Crystal	Symmetry	Case	Functional	Remark	Result
SrAsH	No. 160	-1.5% isotropic strain within the (0001) plane	PET-OMat-S+D3(BJ) (machine-learned potential)	-	E(ε) − E(0) 2.003 meV atom⁻¹; mean in-plane stress σ∥ (positive = tensile) -1.038 GPa
A15 Mo3Al	Pm-3n	+0.75% biaxial strain in the (111) plane	MGGAC	doubtful: the average over energy may be far from the value at the Fermi level itself, and can even change the other way	mean density of states in a window of roughly ±0.2 eV centred on EF 0.462 states/eV per atom